aqueous [Zn(HO2)(OH)(H2O)3], trigonal bipyramidal, singlet, ligand bound by 1 O, protonated at O; ligand, in any protonation state: peroxide by ωB97M-V/SMD//B3LYP-D4 with 12 explicit outer waters → total intrinsic atomic orbital charge on the outer waters -0.06 e
[SnCl3(OH)3]2- in aqueous media, octahedrally coordinated, singlet spin state by ωB97M-V/SMD//B3LYP-D4 with 12 explicit outer waters → total intrinsic atomic orbital charge on the outer waters -0.49 e
aqueous [TiF5(OH)]²⁻, octahedral, singlet by ωB97M-V/SMD//B3LYP-D4 with 12 explicit outer waters → total intrinsic atomic orbital charge on the outer waters -0.36 e
[FeF4(H2O)2]- (solvent: water), octahedrally coordinated, sextet spin state by ωB97M-V/SMD//B3LYP-D4 with 12 explicit outer waters → total intrinsic atomic orbital charge on the outer waters -0.06 e